First-principles data

1. monoclinic Pt$_{2}$P$_{3}$N (P2$_{1}$, monoclinic): MS-PBEl ΔE$_{mix}$ vs. Pa$\bar{3}$ PtN$_{2}$ and Pa$\bar{3}$ PtP$_{2}$ 71.32 meV atom⁻¹